* tetragonal Sc2CrAg (P4/mmm): SevenNet-0 (machine-learned potential) second-order elastic constant C44 6.91 GPa, Poisson's ratio (Voigt–Reuss–Hill average) 0.413, polycrystalline longitudinal sound velocity 4.218 km/s, vt (polycrystal) 1.620 km/s, θD^el 205.6 K
* rhombohedral ordered Cs2.5Li0.5Sb0.5As0.5 (R3m): PET-OMat-S (machine-learned potential) second-order elastic constant C44 2.47 GPa, Poisson's ratio (Voigt–Reuss–Hill average) 0.325, polycrystalline longitudinal sound velocity 2.038 km/s, vt (polycrystal) 1.038 km/s, θD^el 97.01 K